First-principles data

1. cubic hafnium oxide (111)/calcium selenide (100) heterojunction: r²SCAN+rVV10 with HSE06 band edges valence-band edge of HfO2 above that of CaSe -2.60 eV, conduction-band edge of HfO2 above that of CaSe -0.01 eV
2. Ti2AlN (0001)/cubic carbon (111): r²SCAN+rVV10 with HSE06 band edges (remark: this method failed a lab check: a barrier's change between two metals on one substrate) n-type SBH 4.31 eV, p-type SBH 0.99 eV